When Co2IrY5 in No. 140 is calculated with r2SCAN, the average QTAIM atomic volume of Y is 18.1 Å3, the average QTAIM atomic volume of Co is 25.5 Å3 and the average QTAIM atomic volume of Ir is 41.5 Å3.
We ran r²SCAN+U+rVV10 on Br5CuLiNa2 in No. 36 and found that its average QTAIM atomic volume of Na is 10.0 Å3, its average QTAIM atomic volume of Li is 4.0 Å3, its average QTAIM atomic volume of Cu is 12.8 Å3 and its average QTAIM atomic volume of Br is 36.3 Å3.
When As6O11Ra2 in No. 1 is calculated with r2SCAN, the average QTAIM atomic volume of Ra is 27.9 Å3, the average QTAIM atomic volume of As is 18.4 Å3 and the average QTAIM atomic volume of O is 15.3 Å3.
We ran r²SCAN+U on CuO6RuTe in No. 15 and found that its average QTAIM atomic volume of Cu is 9.9 Å3, its average QTAIM atomic volume of Ru is 10.7 Å3, its average QTAIM atomic volume of Te is 8.8 Å3 and its average QTAIM atomic volume of O is 12.0 Å3.
When Ba2Sr5 in C2/m is calculated with r2SCAN, the average QTAIM atomic volume of Ba is 52.9 Å3 and the average QTAIM atomic volume of Sr is 60.5 Å3.
When Ba2PtAu3Ga4 in P-4m2 is calculated with r2SCAN, the average QTAIM atomic volume of Ba is 25.1 Å3, the average QTAIM atomic volume of Pt is 25.4 Å3, the average QTAIM atomic volume of Au is 26.9 Å3 and the average QTAIM atomic volume of Ga is 16.8 Å3.
We ran r2SCAN on CGa2V3 in No. 213 and found that its average QTAIM atomic volume of V is 10.1 Å3, its average QTAIM atomic volume of Ga is 15.3 Å3 and its average QTAIM atomic volume of C is 11.0 Å3.
We ran r²SCAN+rVV10 on As2Mg2NaRb in No. 99 and found that its average QTAIM atomic volume of Rb is 30.2 Å3, its average QTAIM atomic volume of Na is 12.4 Å3, its average QTAIM atomic volume of Mg is 6.8 Å3 and its average QTAIM atomic volume of As is 51.1 Å3.
We ran r2SCAN on IrMn2 in No. 62 and found that its average QTAIM atomic volume of Mn is 11.1 Å3 and its average QTAIM atomic volume of Ir is 20.1 Å3.
We ran r2SCAN on Ga3In4Sn in No. 7 and found that its average QTAIM atomic volume of In is 25.1 Å3, its average QTAIM atomic volume of Ga is 21.0 Å3 and its average QTAIM atomic volume of Sn is 27.6 Å3.
When LaLi3Po3 in No. 148 is calculated with r²SCAN+rVV10, the average QTAIM atomic volume of Li is 4.2 Å3, the average QTAIM atomic volume of La is 24.4 Å3 and the average QTAIM atomic volume of Po is 60.5 Å3.
We ran r²SCAN+U on Ba2O6WZr in No. 139 and found that its average QTAIM atomic volume of Ba is 21.9 Å3, its average QTAIM atomic volume of Zr is 9.9 Å3, its average QTAIM atomic volume of W is 10.8 Å3 and its average QTAIM atomic volume of O is 13.1 Å3.
We ran r2SCAN on CoGeLa in No. 62 and found that its average QTAIM atomic volume of La is 21.5 Å3, its average QTAIM atomic volume of Co is 15.6 Å3 and its average QTAIM atomic volume of Ge is 21.9 Å3.
We ran r2SCAN on As2KRh2 in No. 139 and found that its average QTAIM atomic volume of K is 20.6 Å3, its average QTAIM atomic volume of Rh is 18.6 Å3 and its average QTAIM atomic volume of As is 24.7 Å3.
We ran r²SCAN+rVV10 on NH4Au(SCN)2 in C2/c and found that its average QTAIM atomic volume of Au is 26.6 Å3, its average QTAIM atomic volume of C is 10.3 Å3, its average QTAIM atomic volume of N is 18.3 Å3, its average QTAIM atomic volume of H is 2.8 Å3 and its average QTAIM atomic volume of S is 25.6 Å3.
When BRbS2 in No. 167 is calculated with r²SCAN+rVV10, the average QTAIM atomic volume of Rb is 28.4 Å3, the average QTAIM atomic volume of B is 4.8 Å3 and the average QTAIM atomic volume of S is 36.3 Å3.
We ran r2SCAN on SrCa3La2Sb2O12 in P1 and found that its average QTAIM atomic volume of Sr is 16.4 Å3, its average QTAIM atomic volume of Ca is 11.5 Å3, its average QTAIM atomic volume of La is 18.5 Å3, its average QTAIM atomic volume of Sb is 8.8 Å3 and its average QTAIM atomic volume of O is 14.3 Å3.
When AsAuLaO in No. 129 is calculated with r2SCAN, the average QTAIM atomic volume of La is 19.8 Å3, the average QTAIM atomic volume of Au is 21.5 Å3, the average QTAIM atomic volume of As is 23.3 Å3 and the average QTAIM atomic volume of O is 13.4 Å3.
We ran r²SCAN+rVV10 on Cl8Ga2Sr in No. 13 and found that its average QTAIM atomic volume of Sr is 18.6 Å3, its average QTAIM atomic volume of Ga is 10.6 Å3 and its average QTAIM atomic volume of Cl is 31.9 Å3.
We ran r2SCAN on C3S3Ti2V4 in No. 15 and found that its average QTAIM atomic volume of Ti is 8.3 Å3, its average QTAIM atomic volume of V is 8.6 Å3, its average QTAIM atomic volume of C is 11.9 Å3 and its average QTAIM atomic volume of S is 18.0 Å3.
We ran r2SCAN on CaIrInGa in C2/m and found that its average QTAIM atomic volume of Ca is 14.0 Å3, its average QTAIM atomic volume of Ir is 26.9 Å3, its average QTAIM atomic volume of In is 24.0 Å3 and its average QTAIM atomic volume of Ga is 18.7 Å3.
We ran r2SCAN on Cu4IrZn5 in No. 123 and found that its average QTAIM atomic volume of Ir is 17.9 Å3, its average QTAIM atomic volume of Cu is 12.6 Å3 and its average QTAIM atomic volume of Zn is 11.7 Å3.
We ran r²SCAN+rVV10 on CdHg4Se5 in No. 119 and found that its average QTAIM atomic volume of Hg is 27.3 Å3, its average QTAIM atomic volume of Cd is 22.3 Å3 and its average QTAIM atomic volume of Se is 31.5 Å3.
We ran r2SCAN on K2O7Tl4 in No. 162 and found that its average QTAIM atomic volume of K is 20.6 Å3, its average QTAIM atomic volume of Tl is 17.1 Å3 and its average QTAIM atomic volume of O is 15.5 Å3.
We ran r2SCAN on Au4Bi2GaIn in No. 10 and found that its average QTAIM atomic volume of Au is 24.8 Å3, its average QTAIM atomic volume of In is 18.3 Å3, its average QTAIM atomic volume of Ga is 14.4 Å3 and its average QTAIM atomic volume of Bi is 25.4 Å3.
We ran r²SCAN+rVV10 on Ag2CsTaTe4 in No. 40 and found that its average QTAIM atomic volume of Cs is 40.9 Å3, its average QTAIM atomic volume of Ag is 23.6 Å3, its average QTAIM atomic volume of Ta is 17.6 Å3 and its average QTAIM atomic volume of Te is 44.5 Å3.
We ran r2SCAN on Gd2PdSi3 in No. 191 and found that its average QTAIM atomic volume of Gd is 17.7 Å3, its average QTAIM atomic volume of Pd is 23.1 Å3 and its average QTAIM atomic volume of Si is 20.2 Å3.
When C28H24N2O4S4 in P-1 is calculated with r²SCAN+rVV10, the average QTAIM atomic volume of C is 9.1 Å3, the average QTAIM atomic volume of H is 6.9 Å3, the average QTAIM atomic volume of O is 19.4 Å3, the average QTAIM atomic volume of N is 11.0 Å3 and the average QTAIM atomic volume of S is 23.5 Å3.
We ran r2SCAN on CaGaGe in No. 62 and found that its average QTAIM atomic volume of Ca is 14.5 Å3, its average QTAIM atomic volume of Ga is 21.9 Å3 and its average QTAIM atomic volume of Ge is 28.5 Å3.
We ran r2SCAN on CuGa4PdSc2 in No. 38 and found that its average QTAIM atomic volume of Sc is 11.6 Å3, its average QTAIM atomic volume of Pd is 20.8 Å3, its average QTAIM atomic volume of Cu is 16.3 Å3 and its average QTAIM atomic volume of Ga is 17.5 Å3.
We ran r²SCAN+rVV10 on FeNb4Se20V3 in No. 6 and found that its average QTAIM atomic volume of Fe is 10.9 Å3, its average QTAIM atomic volume of Nb is 12.8 Å3, its average QTAIM atomic volume of V is 10.1 Å3 and its average QTAIM atomic volume of Se is 25.7 Å3.
We ran r2SCAN on GeLaRuSi2 in No. 107 and found that its average QTAIM atomic volume of La is 20.8 Å3, its average QTAIM atomic volume of Ru is 21.0 Å3, its average QTAIM atomic volume of Ge is 19.8 Å3 and its average QTAIM atomic volume of Si is 16.0 Å3.